Calculated properties

| formula | case | theory | remark | result |
|---|---|---|---|---|
| the aqueous half-reaction [MoOF5(OH)]²⁻ + e⁻ ⇌ [MoOF5(OH)]³⁻ | - | PBE0-D3(BJ)/SMD//B3LYP-D4 with no outer waters and a literature proton hydration energy | the same calculation in ωB97M-V/SMD missed its lab check; the method's mean absolute error on like measurements is 0.38 V | standard electrode potential vs SHE -1.15 V |
| Ti-substituted Pbca ZrO2 (antipolar orthorhombic), Ti/(all cations) = 3.12% | zero stress, one Zr31TiO64 special quasirandom structure (SQS) | r²SCAN | not checked against measurements | min(apc, bpc, cpc) 5.034 Å; intermediate pseudo-cubic cell parameter 5.090 Å; longest pseudocubic lattice parameter 5.261 Å |
| a-HfO2 (6.7 OH/nm²) | reaction Hf(NMe2)4 → HfC8H24N4(H)* (in which the surface's O-H bond parts, with what it took from the surface in brackets; Hf(NMe2)4 = tetrakis(dimethylamido)hafnium) at a full inhibitor layer of pyrrole (bound by pyrrole + OH* → C4H4N* + H2O; 3.3 per nm²), less one molecule per cell,, 10 Pa gas pressure, 1.19 nm² cell | transition-state theory on r2SCAN+rVV10 | not checked against measurements; from a constrained structure, not a true saddle; one patch of a glass that a learned potential made; with estimated vibrations | log10 A (s⁻¹), reaction from the adsorbed state, 250 °C 9.9; common logarithm of the forward reaction rate coefficient (per second, from the adsorbed state) at 250 °C 12.8 |
| amorphous InGaZnO4 of low density (5.53 g/cm³) | O atom (bonded to 1 In, 1 Ga and 2 Zn; 2.92 Å from the defect) at interstitial H (charge -1; as H on metal; nearest metals Zn at 1.6 Å, Zn at 2.0 Å, Zn at 2.6 Å, Ga at 3.1 Å and Ga at 3.2 Å) | LAK on r2SCAN geometries | such values missed their lab check; a learned potential made the glass; usually not the lowest form at this charge | NQCC C_Q for ¹⁷O 3.65 MHz |
| single W atom on freestanding InSe monolayer with one Se vacancy in the top Se layer | - | rev-vdW-DF2 on r2SCAN+rVV10 geometries | not checked against measurements; may not be converged; the highest hop lies on one face, not in the crossing; assumes that the spin changes freely; leaving the opening costs more | penetration barrier through the sheet from the most stable site 2.90 eV |
| indium zinc oxide (amorphous, 1 In per 5 Zn) | O atom (bonded to 1 In and 3 Zn; 2.87 Å from the defect) at an O vacancy holding one H (charge -1; as H on metal; the missing O was bonded to 4 Zn; nearest metals Zn at 1.8 Å, Zn at 1.9 Å, Zn at 2.4 Å, Zn at 2.6 Å and Zn at 3.2 Å) | LAK on r2SCAN geometries | such values missed their lab check; a learned potential made the glass; it may ionize in a larger cell; metals trap two of the electrons, and in HSE06 such forms are almost never as stable as charge +1 | NQCC C_Q for ¹⁷O 2.82 MHz |
| the gas-phase abstraction Ir(EtCp)(cod) + OH → Ir(cyclo[C(CHCH3)CHCHCHCH])(cod) + H2O | cod: 1,5-cyclooctadiene | PW6B95-D3(BJ)//ωB97X-D3(BJ) | the same calculation in ωB97M-V missed its lab check on activation energies | enthalpy of activation at 298 K (doublet pathway, from separated reactants) -27.8 kJ/mol |
| gas-phase DEA channel CH2CHO + e⁻ → HCO⁻ + CH2 | parent molecule: vinoxy radical | CCSD(T)//ωB97X-D3(BJ) | not checked against measurements | thermochemical onset at 0 K 3.88 eV |
| methylated a-SiO2 representing SiOCH, with surface densities of 2.8 nm⁻² for Si-CH3 and 1.4 nm⁻² for OH | RuO4 adsorbed, 1.45 nm² periodic slab model | optB88-vdW//r2SCAN+rVV10 | not checked against measurements; a lower, reacted state exists; one patch of a glass that a learned potential made; the slab may have a lower form | adsorption energy of the intact molecule, negative when bound -0.69 eV |
| otherwise H-terminated Ge(001)-(2×1) | reaction SiH2Cl* + H* → SiH2* + HCl(g) (elimination from an adsorbed fragment; the group's Cl leaves with the other site's H) at neighbouring atoms of two dimers in one row (Ge-SiH2Cl and Ge-H), 2.56 nm² simulation cell | transition-state theory on r2SCAN+rVV10 | not checked against measurements; the products lie above the transition state | log10 kIS→TS (k in s⁻¹, IS = start of the path) at 300 °C -9.6; log10 kIS→TS (k in s⁻¹, IS = start of the path) at 400 °C -6.1; log10 kIS→TS (k in s⁻¹, IS = start of the path) at 500 °C -3.6 |
| Ge(GeH3)3-H oxidation at the Ge-H bond (Ge cluster model, oxidant: H2O2, solvent: water) | 3 extra explicit waters, c(etchant) = 1 mol/L, oxidation in one step | PBE0-D3(BJ)/SMD//B3LYP-D4 | this method missed its lab check; B3LYP-D4 and ωB97M-V disagree, so the saddle may be misplaced; ωB97M-V's barriers for Ge and SiGe are far above those from measured etch rates | Gibbs free energy barrier at 25 °C (largest rise from the reactants or any preceding minimum) 116.6 kJ/mol; log10(k_Eyring/s⁻¹) per bond at 25 °C with 1 mol/L etchant -7.6 |
| a shorted capacitor of monoclinic (P21/c) Hf0.5Zr0.5O2 (001) between Mo(110) electrodes | 8 cation planes thick, ordered alloy, clamped to the polar phase's lattice, twofold axis a along the polar phase's long axis, bcc Mo strained to fit the film, abrupt single-domain model | r2SCAN+rVV10 | not checked against measurements | strength of the electric field in the film perpendicular to its plane 0.2 MV/cm |